DFT results

interstitial molecular N₂ in amorphous In₂O₃ was studied in r2SCAN meta-GGA (remark: a learned potential made the glass; not checked against measurements; a lower hop is often missed; one hop doesn't show how mobile it is; the sites that gave a value needn't be typical), where its standard deviation over sites beside voids of the lowest single-hop barrier (charge 0, N2 moves to another place) equals 0.53 eV.
Within HSE06 hybrid DFT, an interstitial N₂ molecule in 2:3:1 amorphous In-Ga-Zn oxide (ratio In:Ga:Zn) (remark: a learned potential made the glass; not checked against measurements; a lower hop is often missed; one hop doesn't show how mobile it is) is found to have a standard deviation over sites beside voids of the lowest single-hop barrier (charge 0, N2 moves to another place) of 0.71 eV.